1. tetragonal Ta₄TeSe (P4mm, No. 99): r²SCAN+D4 volume per atom 20 Å³/atom